DFT results

vanadium oxide (V₅O₆) in C2/m, monoclinic (element: Li) was studied in r2SCAN meta-GGA, where its average binding energy of interstitial Li equals 1.23 eV, its average Li insertion potential vs. Li metal equals 1.23 V, its volume increase of the Li-filled structure relative to the unfilled host equals 3.1 %, its energy above the convex hull of competing phases when fully loaded with lithium equals 16 meV per atom and its max. Li insertion strain (fully filled) equals 2.1 %.